{"compound": "VSnSe4", "system": "two-dimensional crystal, -0.8% biaxial strain in its plane", "method": "PBEsol", "E_strain [meV atom⁻¹]": 0.090, "mean in-plane 2D stress (positive = tensile) [N/m]": -0.446}
{"compound": "double perovskite Cs2AgInF6", "space_group": "Fm-3m", "system": "+3% uniaxial strain along [001], other dimensions held", "method": "PBEsol", "E_strain [meV atom⁻¹]": 2.684, "stress along the uniaxial loading direction (positive for tension) [GPa]": 1.561}
{"compound": "MgCoO2", "space_group": "Pmmm", "system": "-2% biaxial strain in the (100) plane", "method": "rigid-ion Morse (force field)", "E_strain [meV atom⁻¹]": 8.212, "half-trace of the in-plane stress tensor (compression negative) [GPa]": -7.070}
{"compound": "MoTe2", "system": "sheet, +2.4% biaxial strain in its plane", "method": "PBEsol", "E_strain [meV atom⁻¹]": 12.97, "mean in-plane 2D stress (positive = tensile) [N/m]": 2.422}
{"compound": "In2GaAs3", "space_group": "I-4m2", "system": "+2.4% biaxial strain in the (001) plane, other dimensions held", "method": "PET-OMat-S (machine-learned potential)", "E_strain [meV atom⁻¹]": 10.74, "half-trace of the in-plane stress tensor (compression negative) [GPa]": 2.433}
{"compound": "TaNb7C8", "space_group": "P2/m", "system": "+2% biaxial strain in the (001) plane", "method": "PET-OMat-S (machine-learned potential)", "E_strain [meV atom⁻¹]": 12.81, "half-trace of the in-plane stress tensor (compression negative) [GPa]": 9.053}
{"compound": "TaMoSe4", "space_group": "Pmmn", "system": "+3% biaxial strain in the (010) plane", "method": "PBE+D3(BJ)", "E_strain [meV atom⁻¹]": 21.14, "half-trace of the in-plane stress tensor (compression negative) [GPa]": 5.416}
{"compound": "SnPtS4", "space_group": "P2/m", "system": "+1% biaxial strain in the (100) plane", "method": "LDA", "remark": "doubtful: it includes the strain energy of another functional's geometry", "E_strain [meV atom⁻¹]": 4.797}
{"compound": "CoFe", "space_group": "Cmmm", "system": "+4.5% uniaxial strain along [100], other dimensions held", "method": "PBEsol", "remark": "doubtful", "E_strain [meV atom⁻¹]": 16.26}
{"compound": "Pb2ZrSnO6", "space_group": "I4mm", "system": "-0.5% biaxial strain in the (001) plane", "method": "LDA", "E_strain [meV atom⁻¹]": 0.618, "half-trace of the in-plane stress tensor (compression negative) [GPa]": -1.414}
{"compound": "Ba2SrSn3O9", "space_group": "P4/mmm", "system": "+1.5% biaxial strain in the (001) plane", "method": "PBEsol", "E_strain [meV atom⁻¹]": 5.649, "half-trace of the in-plane stress tensor (compression negative) [GPa]": 4.523}
{"compound": "TlAg3Se2", "space_group": "C2/m", "system": "-2.4% biaxial strain in the (001) plane, other dimensions held", "method": "PET-OMAD-S (machine-learned potential)", "E_strain [meV atom⁻¹]": 8.676, "half-trace of the in-plane stress tensor (compression negative) [GPa]": -2.731}
{"compound": "GaAlBi2", "space_group": "P3m1", "system": "+1% biaxial strain in the (0001) plane", "method": "PET-OMAD-S (machine-learned potential)", "E_strain [meV atom⁻¹]": 1.749, "half-trace of the in-plane stress tensor (compression negative) [GPa]": 0.848}
{"compound": "Pb8S7Se", "space_group": "P2/m", "system": "+1.5% biaxial strain in the (001) plane, other dimensions held", "method": "MACE-MPA-0 (machine-learned potential)", "E_strain [meV atom⁻¹]": 4.066, "half-trace of the in-plane stress tensor (compression negative) [GPa]": 1.522}
{"compound": "zircon (ZrSiO4)", "system": "+1.5% uniaxial strain along [001]", "method": "PET-OMat-S (machine-learned potential)", "E_strain [meV atom⁻¹]": 2.580, "stress along the uniaxial loading direction (positive for tension) [GPa]": 4.848}
{"compound": "GeSi7C8", "space_group": "R3m", "system": "+0.8% biaxial strain in the (0001) plane", "method": "PET-OMat-S (machine-learned potential)", "E_strain [meV atom⁻¹]": 2.279, "half-trace of the in-plane stress tensor (compression negative) [GPa]": 4.207}
{"compound": "KCdSb", "space_group": "P4/nmm", "system": "+2% biaxial strain in the (001) plane", "method": "PBEsol", "remark": "doubtful", "E_strain [meV atom⁻¹]": 3.567}
{"compound": "TiNbGe4", "space_group": "F222", "system": "-4.5% biaxial strain in the (001) plane", "method": "CHGNet 0.3.0 (machine-learned potential)", "E_strain [meV atom⁻¹]": 43.07, "half-trace of the in-plane stress tensor (compression negative) [GPa]": -7.939}
{"compound": "CdHgS2", "space_group": "Pmm2", "system": "-1% biaxial strain in the (100) plane", "method": "PET-OMat-S (machine-learned potential)", "E_strain [meV atom⁻¹]": 1.346, "half-trace of the in-plane stress tensor (compression negative) [GPa]": -0.817}
{"compound": "24R-SiC", "system": "-0.75% uniaxial strain along [0001]", "method": "PET-MAD-S 1.6 (machine-learned potential)", "E_strain [meV atom⁻¹]": 0.987, "stress along the uniaxial loading direction (positive for tension) [GPa]": -3.921}
{"compound": "GeSiO4", "space_group": "C2", "system": "-3.6% biaxial strain in the (001) plane", "method": "rigid-ion Morse (force field)", "E_strain [meV atom⁻¹]": 10.53, "half-trace of the in-plane stress tensor (compression negative) [GPa]": -2.149}
{"compound": "β-GaS", "space_group": "P63/mmc", "system": "-2.25% biaxial strain in the (0001) plane", "method": "PBE+D3(BJ)", "E_strain [meV atom⁻¹]": 10.25, "half-trace of the in-plane stress tensor (compression negative) [GPa]": -3.353}
{"compound": "Hf3ZrO8", "space_group": "P-4m2", "system": "-1% biaxial strain in the (001) plane", "method": "PBE", "E_strain [meV atom⁻¹]": 4.209, "half-trace of the in-plane stress tensor (compression negative) [GPa]": -5.783}
{"compound": "WMo2", "space_group": "P-3m1", "system": "-1% biaxial strain in the (0001) plane", "method": "r²SCAN", "remark": "doubtful", "E_strain [meV atom⁻¹]": 5.267}